Computed values

Within r2SCAN, the (0001) surface of NiSn3 (space group P63/m) (5.9 Å film) is found to have a vacuum work function of 4.47 eV.
The (11-20) surface of Sr2YSbO6 (space group R-3, No. 148) (11.7 Å film) was studied in vdW-DF2, where its VBM depth below vacuum equals 5.79 eV.
Within LAK, a V_Se^0 center (site 3 of 3) in ordered Cd0.5Hg0.5Se0.75Te0.25 (space group P1, No. 1) (32-atom cell, from the pure elements) (remark: doubtful: it includes the strain energy of another functional's geometry) is found to have a defect formation enthalpy ΔH_f of 0.91 eV.
Within HSE06, the (001) surface of α-TeVO4 (12.1 Å film) is found to have a largest on-site spin moment of 0.818 μ_B.
The (110) surface of Cs2AgIrCl6 (space group Fm-3m) (14.2 Å film) was studied in sX-LDA, where its theoretical E_g equals 1.74 eV.
Within r²SCAN+D3(BJ)-ATM, the (100) surface of MgZrRh (space group P4/nmm, No. 129) (13.0 Å film) is found to have a vacuum work function of 3.89 eV.
Within PET-MAD-S 1.6 (machine-learned potential), an Al_Zn center in ordered Cd0.25Hg0.5Zn0.25S (space group R3m, No. 160) (1 in 4) is found to have a substitution energy of -0.57 eV.
TiPdGe (space group P31m) was studied in optB88-vdW, where its density of states within about 0.4 eV of the Fermi energy equals 0.664 states/eV per atom.
Within r2SCAN, a S_P center in In4N2PAs (space group Pmm2, No. 25) (1 in 4) is found to have a unit-cell parameter a of 3.882 Å, a b of 7.763 Å, a cell parameter along the c axis of 5.523 Å, an average bond length at the dopant site (4 nearest neighbors) of 2.578 Å and a ΔV_atom/V_atom of 0.234 %.
A thin film exposing the (100) face of CaRuCuSi2 (about 8 Å thick, with Mg for the outermost Ca) was studied in HSE12s, where its vacuum work function equals 4.47 eV.
Within PBEsol, a V_Se^0 center (3-fold site) in K2Li2HfSe4 (space group C2/m, No. 12) (27-atom cell, from the pure elements) is found to have a defect formation enthalpy ΔH_f of 3.63 eV.
Within r2SCAN, Sc substituting for Ca (6-fold site) in Ca3Cu2 (space group P4/mbm) (1 in 18) is found to have a substitution energy of 0.23 eV.
Within r2SCAN, MgIn2AlSn2 (space group Ibam, No. 72) is found to have a formation energy of 0.02 eV/atom.
A sheet of VPt2SSe5 was studied in HSE06 (remark: doubtful), where its VBM depth below vacuum equals 5.89 eV.
Within HSE06, InGa6Sb7 (space group P1) is found to have a theoretical largest energy gap near the Fermi level of 0.718 eV and a theoretical HOMO-LUMO energy gap ΔE_HL of 0.718 eV.
Within PBEsol+DMFT, a Hg_Cu center in Cu2MnGeS4 (space group I-42m, No. 121) (1 in 8) is found to have a highest long-lived on-site d-electron moment in the paramagnetic (PM) phase of 4.740 μ_B and a maximum short-time (τ = 0) d-shell moment of 4.769 μ_B.